r²SCAN+rVV10 run on Rb4K2SbAs (P-6m2) finished: number of 4p electrons per rubidium atom in filled states = 6.0, Rb 4p-band center vs. VBM (occupied states) = -12.29 eV, number of 3p electrons per potassium atom in filled states = 6.0, K 3p-band center vs. VBM (occupied states) = -14.75 eV, number of 5s electrons per antimony atom in filled states = 1.8, Sb 5s-band center vs. VBM (occupied states) = -7.31 eV
r2SCAN run on Rb4PoO5 (P-1) finished: number of 4p electrons per rubidium atom in filled states = 6.0, Rb 4p-band center vs. VBM (occupied states) = -9.85 eV, number of 6p electrons per polonium atom in filled states = 1.4, Po 6p-band center vs. VBM (occupied states) = -3.89 eV, number of 2p electrons per oxygen atom in filled states = 5.1, O 2p-band center vs. VBM (occupied states) = -1.24 eV
r2SCAN run on Sr2YAsO6 (R-3) finished: number of 4d electrons per yttrium atom in filled states = 1.4, Y 4d-band center vs. VBM (occupied states) = -2.68 eV, number of 4s electrons per arsenic atom in filled states = 0.6, As 4s-band center vs. VBM (occupied states) = -8.65 eV, number of 4p electrons per arsenic atom in filled states = 1.1, As 4p-band center vs. VBM (occupied states) = -4.93 eV
r2SCAN run on Zr4Mn2In5 (P2/m) finished: number of 4d electrons per zirconium atom in filled states = 3.2, occupied Zr 4d band centre relative to EF = -1.89 eV, number of 3d electrons per manganese atom in filled states = 5.6, occupied Mn 3d band centre relative to EF = -2.65 eV, number of 5s electrons per indium atom in filled states = 1.1, occupied In 5s band centre relative to EF = -5.92 eV